Computed values

* alpha-copper gallium oxide, point defect Zr<sub>Cu</sub>, x_Zr = 14.3%: DFT-PBEsol total magnetic moment per cell 1.012 μ_B
* GeS<sub>2</sub> (germanium(IV) sulfide) (Fdd2, no. 43), point defect Bi<sub>S</sub> (site 2 of 3), 1 of 24 replaced: EV93 total magnetic moment per cell 1.009 μ_B, largest atomic spin magnetic moment 0.399 μ_B
* KAcSeTe (R3m, no. 160), point defect Bi<sub>Se</sub>, 1 of 7 replaced: DFT-PBEsol total magnetic moment per cell 0.999 μ_B, largest atomic spin magnetic moment 0.298 μ_B
* cubic CaSiO3 perovskite (Pm-3m), Co substituting for Ca, 1 in 7: DFT-HSE06 total magnetic moment per cell 3 μ_B, largest atomic spin magnetic moment 2.816 μ_B
* 1T-platinum(IV) sulfide, vanadium substitutional on Pt, x_V = 16.7%: r2SCAN+D3(BJ) (remark: doubtful) total magnetic moment per cell 1.074 μ_B
* ZnO (F-43m), Pt substituting for Zn, 1 in 16: r2SCAN+rVV10 (remark: doubtful) total magnetic moment per cell 2.031 μ_B
* ordered In<sub>0.75</sub>Al<sub>0.25</sub>N (Pmm2, no. 25), neutral point defect V<sub>Al</sub>, 32 atoms per supercell: DFT-PBEsol total magnetic moment per cell 3 μ_B, largest atomic spin magnetic moment 0.518 μ_B
* D019 WCo<sub>3</sub> (P6<sub>3</sub>/mmc, no. 194), point defect Hf<sub>W</sub>, 1 of 6 replaced: DFT-PBEsol (remark: doubtful) total magnetic moment per cell 2.451 μ_B, largest atomic spin magnetic moment 0.194 μ_B
* GeSiN<sub>2</sub>O (Cc, no. 9), point defect Ga<sub>Si</sub>, x_Ga = 16.7%: BLYP total magnetic moment per cell 1 μ_B, largest atomic spin magnetic moment 0.164 μ_B
* LaZrSbO6 (P312), N substituting for O, 16.7% N: r2SCAN+D3(BJ) total magnetic moment per cell 1 μ_B, largest atomic spin magnetic moment 0.723 μ_B
* Ga<sub>2</sub>AlPAs<sub>2</sub> (P3m1, no. 156), neutral point defect V<sub>As</sub> (site 3 of 4), 48 atoms per supercell: DFT (LDA) (remark: doubtful: the moment doesn't fit the electron count, so bands are partly filled on this k-mesh) total magnetic moment per cell 0.556 μ_B, largest atomic spin magnetic moment 0.033 μ_B
* cubic perovskite strontium ferrate(IV) (Pm-3m, no. 221), point defect Rh<sub>Fe</sub>, x_Rh = 25%: DFT-HSE06 total magnetic moment per cell 12.94 μ_B, largest atomic spin magnetic moment 3.541 μ_B